Calculated properties

Crystal	Symmetry	Functional	Remark	Result	observed
BrGdH	R-3m	r2SCAN+rVV10	-	V/N 20.8 Å3/atom	-
BaCr2Se4Sr	Pmmn	DFT-PBE	-	magnetic moment per atom 0.00 μB/atom	-
As5Mg6Se5Zr4	P-3m1	DFT (LDA)	-	calculated density 5.43 g/cm^3; total DOS at the Fermi energy 0.29 per eV per atom	-
Be2MnNi	P4/mmm	r2SCAN+rVV10	-	V/N 9.6 Å3/atom	-
Al3Fe5O12	Pc	DFT-r2SCAN	-	V/N 10.0 Å3/atom	-
H4RuSr2	Cmcm	r2SCANh	-	V/N 15.6 Å3/atom	-
AsLaNNi	P4/nmm	DFT-r2SCAN	-	V/N 18.4 Å3/atom	-
CaLu3Ni2Ge6	P6/mmm	DFT-r2SCAN	-	calculated density 8.09 g/cm^3; energy above the convex hull of competing phases 25 meV per atom; energy of cohesion 4.66 eV per atom; total DOS at the Fermi energy 0.27 per eV per atom	-
GdO4V	P3121	DFT-HSE06	-	calculated energy gap 4.93 eV	-
CO4Th3	R-3m	DFT-r2SCAN	-	V/N 15.9 Å3/atom	-
Pb3Fe2F10	Immm	DFT-r2SCAN	-	magnetic moment per atom 0.00 μB/atom	-
CdF6K2Pd	Fm-3m	DFT-r2SCAN	-	magnetic moment per atom 0.00 μB/atom	-
La3MgNiO8Sr	Cm	r2SCAN+U	the magnetic order is undecided	magnetic moment per atom 0.00 μB/atom	-
F2Sn	P41212	DFT-HSE06	-	formation energy -2.29 eV per atom	F2Sn (C2/c): formation enthalpy = -648.5 kJ/mol, or -2.24 eV/atom (298.15 K)
AgCl2	P2/c	DFT-HSE06	-	formation energy -0.37 eV per atom	-
Mo2O6TiV	R3	r2SCAN+U+rVV10	-	magnetic moment per atom 0.30 μB/atom	-